Computed values

| formula | space group | case | method | remark | result |
|---|---|---|---|---|---|
| In2O3 (Ia-3) with Se on 3.12% of the In sites (9.5×10²⁰ cm⁻³) | - | periodic array of neutral dopants, site beside 6 O, at the undoped r2SCAN lattice, site symmetry 1, no spin-orbit coupling | HSE06 on r2SCAN geometries | not checked against measurements; another form is close in energy, and other methods may prefer it | E(lowest split CBM level, doped) − E_CBM(undoped) -2.200 eV; CB-edge spectral weight in the lowest split level 10 %; E(2nd-lowest split CBM level, doped) − E_CBM(undoped) 0.057 eV; spectral weight carried by the second-lowest level arising from the conduction-band-edge splitting 85 % |
| rock-salt PbSe | Fm-3m | W on Pb's site, in the growth that favours it most, with chemical potentials relative to the elements of 0 eV for W and -0.41 eV for Pb | r2SCAN+rVV10 with HSE06 band edges | not checked against measurements | energy of formation for net charge +4 with the electron chemical potential at the VBM 1.02 eV; energy of formation for net charge +3 with the electron chemical potential at the VBM 1.28 eV; energy of formation for net charge +2 with the electron chemical potential at the VBM 1.54 eV; energy of formation for net charge +1 with the electron chemical potential at the VBM 1.95 eV; defect formation energy with E_F halfway between the VBM and CBM 2.26 eV |
| gas-phase dissociative ionization e⁻ + Mg(OH)(dmap) → Mg(dmap) + OH⁺ + 2 e⁻ | - | dmap: 1-dimethylamino-2-propoxo | ωB97M-V//ωB97X-D3(BJ) | not checked against measurements | 0 K thermochemical threshold energy 17.97 eV |
| 2×1-reconstructed (100) face of silicon with each row consisting of identically oriented NH2–Si–Si–H dimers | - | band of the bend of NH bonded to Hf and Si (mixed with the wag of NH2 bonded to Si; the lower in wavenumber of 2 such; one mode per cell) at the reacting site after the step N-H* + HfCl4 → N-HfCl3* + HCl, A_cell = 1.2 nm² | r2SCAN+rVV10 | not checked against measurements; the product may have lower forms | absolute IR intensity A per cell (E-field perpendicular to the surface) 4.0 km/mol |
| cubic Y2O3 | Ia-3 | Bi on Y's site, on the Y site with 6 O neighbours at a mean 2.28 Å, net spin 1 μB at charge +1 and 0 μB at charge 0 | hybrid DFT (HSE06) | one charge is never the lowest (negative U); such barriers missed their lab check, and real ones can be far lower | classical e⁻ capture barrier (CCD curve crossing, q_initial = +1) 1.94 eV; Marcus barrier for conduction-band electron capture by the +1 charge state 2.15 eV |
| Ga2O3 in the amorphous phase | - | Ga atom (bonded to 4 O; to 5 O without the defect; 2.14 Å from the defect) at an O vacancy (charge +2; the missing O was bonded to 3 Ga; nearest metals Ga at 2.1 Å, Ga at 2.1 Å, Ga at 2.2 Å, Ga at 3.1 Å and Ga at 3.1 Å) | HSE06 on r2SCAN geometries | such values missed their lab check; a learned potential made the glass | ⁷¹Ga quadrupolar coupling constant C_Q 18.7 MHz |
| the gas-phase protolysis VOCl3 + (CH3)2NNH2 → VO(CH3N(CH3)NH)Cl2 + HCl | - | - | CCSD(T)//ωB97X-D3(BJ) | the same calculation in ωB97M-V missed its lab check on activation energies; its basis overbinds saddles with such heavy atoms, so the barrier is probably too low | H(TS) − H(separated reactants) at 298 K on the singlet (S = 0) surface -20.7 kJ/mol |
| first intermediate in the cleavage of the Ga–O bond of the Ga2O3 cluster model Ga(OH)2(H2O)-OGa(OH)2(H2O) by HF2⁻ in water | - | 3 further explicit waters, etchant at 1 mol/L, a path on which the metal first binds the new group; at this point: with the bond whole and a new group other than water on the metal | B3LYP-D4/C-PCM | - | new bond–leaving group bond angle 117 degrees |